First-principles data

Compound & Space group & System & Functional & Distance from the Rh atom to its nearest neighbour, Si (charge +1) [Å] & Displacement of the Rh atom from the lattice site (charge +1) [Å] & Distance from the Rh atom to its nearest neighbour, Si (charge 0) [Å] & Displacement of the Rh atom from the lattice site (charge 0) [Å] & Distance from the Rh atom to its nearest neighbour, Si (charge -1) [Å] & Displacement of the Rh atom from the lattice site (charge -1) [Å] \\
\hline
ordered Ge0.25Si0.75 & P-4m2 & Rh atom occupying a Ge lattice site, chemically ordered alloy & DD-RSH-CAM & 2.30 & 0.06 & 2.29 & 0.07 & 2.28 & 0.08 \\